{"formula": "tetragonal Mn3FeNi4", "sg": "No. 123", "xc": "PET-OMat-S (machine-learned potential)", "remark": "without LO-TO splitting", "ω_max(Γ) [cm⁻¹]": 256}
{"formula": "CuAlTe2", "sg": "R-3m", "xc": "GGA-PBE", "mass density [g/cm3]": 6.308, "average distance from each atom to its closest neighbor [Å]": 2.825, "lattice parameter along the a axis [Å]": 4.015, "c [Å]": 19.55, "average nearest-neighbor distance at the 6-coordinate Cu site [Å]": 2.817, "measured": "CuAlTe2 (chalcopyrite, I-42d): density = 5.5 g/cm³"}